DFT results

According to r2SCAN+rVV10, a FeNi3(110)/ScPtSb(110) junction (remark: this method failed a lab check: work of separation) has an interface separation energy of 3.12 J/m².

According to r2SCAN+rVV10, a CuInSe2(110)/BaZnF4(010) junction has an interface separation energy of 0.57 J/m², a minimum atom–atom distance between film and substrate of 2.25 Å and an interface dipole barrier of 0.93 eV.

At the r2SCAN+rVV10 level, a ZnTe(110)/Bi2Sn2O7(110) junction shows an interface separation energy of 0.39 J/m², a minimum atom–atom distance between film and substrate of 1.97 Å and an interface dipole barrier of 1.03 eV.

At the r2SCAN+rVV10 level, a Ni3C(01-12)/SnS(100) junction (remark: this method failed a lab check: work of separation) shows an interface separation energy of 2.36 J/m².

According to r2SCAN+rVV10, I4/mcm Zr2Si(101) on Pna21 CdP2(100) (remark: this method failed a lab check: work of separation) has an interface separation energy of 1.85 J/m².

According to r2SCAN+rVV10, an AlB2-type YSi2(11-20)/NbAs2(20-1) junction has an interface separation energy of 1.46 J/m², a minimum atom–atom distance between film and substrate of 2.35 Å and a work function difference (YSi2 minus NbAs2) of -1.27 eV.

According to r2SCAN+rVV10, the LaPO4(010)–Ir(111) interface (remark: this method failed a lab check: a work of adhesion's change between two substrates) has a work of interfacial separation per unit area of 0.64 J/m², an adhesion energy Wad (capped at twice the metal's surface energy) of 0.64 J/m² and a contact angle θ of 141 °.

At the r2SCAN+rVV10 level, a GaSb(110)/rhombohedral LaAlO3(11-20) junction shows an interface separation energy of 0.73 J/m², a minimum atom–atom distance between film and substrate of 1.94 Å and an interface dipole barrier of 0.91 eV.

At the r2SCAN+rVV10 level, a HoMg(100)/Cu3TaTe4(100) junction (remark: this method failed a lab check: work of separation) shows an interface separation energy of 1.91 J/m².

At the r2SCAN+rVV10 level, a Cu(100)/BaWO4(001) junction (remark: this method failed a lab check: work of separation) shows an interface separation energy of 0.71 J/m².

At the r2SCAN+rVV10 level, a TiSi2(001) (Fddd)/PbI2(0001) [4H polytype] junction (remark: this method failed a lab check: work of separation) shows an interface separation energy of 0.56 J/m².

At the r2SCAN+rVV10 level, Pna21 BeSiN2(010) on P-1 CaGe2O5(100) shows an interface separation energy of 1.51 J/m², a minimum atom–atom distance between film and substrate of 1.66 Å and an interface dipole barrier of 0.83 eV.